Computed values

At the revPBE level, Ge₃SSeTe in Cm shows a theoretical Eg (direct) of 0.622 eV.
At the HSE03 level, a 2D sheet of HfSe₂ shows a theoretical Eg (direct) of 2.104 eV.
At the GW (G0W0@PBEsol) level, delafossite AlAgO₂ in R3̄m shows a theoretical Eg (direct) of 2.833 eV.
At the GW (G0W0@PBE) level, cubic perovskite ZnKF₃ shows a theoretical Eg (direct) of 8.932 eV.